First-principles data

Within LDA (VWN), VCr7 in Pm-3 is found to have a DOS within ~0.4 eV of E_F of 0.887 states/eV per atom.
Within DFT (LDA), TiMn7Ge4 in C2/m is found to have a DOS within ~0.4 eV of E_F of 0.935 states/eV per atom, a spin polarization near the Fermi level of -5.56 % and a max. atomic spin moment m_s of 2.200 μ_B.
Within SCAN, Ti6Ru2CoNiCu2 in I4mm is found to have a DOS within ~0.4 eV of E_F of 0.861 states/eV per atom.
rutile FeO2 was studied in hybrid DFT (HSE06) (remark: not the ground state; doubtful), where its DOS within ~0.4 eV of E_F equals 0.139 states/eV per atom.
monoclinic CdZn3Pd3Ba3Si2 in No. 8 was studied in rev-vdW-DF2, where its DOS within ~0.4 eV of E_F equals 0.573 states/eV per atom.
Within DFT (LDA), monoclinic NbZrSi2O7 in No. 5 (lattice parameters set to ZrVSi2O7 values) (remark: doubtful: a missing or small moment may come from starting with too little spin, or none) is found to have a DOS within ~0.4 eV of E_F of 0.406 states/eV per atom.
Within optB88-vdW+SOC, Mn3CrAl2B4 in Cm is found to have a DOS within ~0.4 eV of E_F of 0.578 states/eV per atom, a max. atomic spin moment m_s of 0.090 μ_B and a magnitude of the largest atomic orbital magnetic moment of 0.003 μ_B.
cubic VHf3C4 in No. 221 was studied in DFT (PBEsol), where its DOS within ~0.4 eV of E_F equals 0.343 states/eV per atom, its shear modulus (VRH average) equals 190.8 GPa, its E_Hill equals 460.1 GPa, its ΔE_mix vs. Fm-3m HfC and Fm-3m VC equals 128.9 meV/atom, its polycrystalline Poisson's ratio ν (Hill average) equals 0.206 and its polycrystalline longitudinal sound velocity equals 6.689 km/s.
tetragonal NiCoAu10 in No. 139 was studied in TASK (remark: not the ground state), where its DOS within ~0.4 eV of E_F equals 0.467 states/eV per atom, its spin polarization near the Fermi level equals -41.87 % and its max. atomic spin moment m_s equals 2.255 μ_B.
Within DFT (LDA), orthorhombic RhNiCa2 in No. 71 is found to have a DOS within ~0.4 eV of E_F of 0.467 states/eV per atom.
Within DFT (PBEsol), tetragonal Pd2VHf2 in No. 139 is found to have a DOS within ~0.4 eV of E_F of 0.808 states/eV per atom, a spin polarization near the Fermi level of -6.86 %, a max. Γ phonon freq. (computed cell) of 236.2 cm^-1 and a max. atomic spin moment m_s of 1.916 μ_B.
Within revTPSS, tetragonal Al6Pt4RhRu in No. 139 is found to have a DOS within ~0.4 eV of E_F of 0.278 states/eV per atom.
Within DFT (r2SCAN), orthorhombic MoTiW2Se8 in No. 25 (strained +0.75% in shear between [010] and [100]) is found to have a DOS within ~0.4 eV of E_F of 0.293 states/eV per atom.
Ti3ZnN2 in P63/mmc was studied in SG4, where its DOS within ~0.4 eV of E_F equals 0.497 states/eV per atom.
rhombohedral Ni4PdCu3 in No. 166 was studied in r²SCAN+rVV10, where its DOS within ~0.4 eV of E_F equals 0.878 states/eV per atom, its spin polarization near the Fermi level equals -60.81 % and its max. atomic spin moment m_s equals 0.667 μ_B.
Within AM05, rhombohedral Ba3Se in No. 166 is found to have a DOS within ~0.4 eV of E_F of 1.304 states/eV per atom.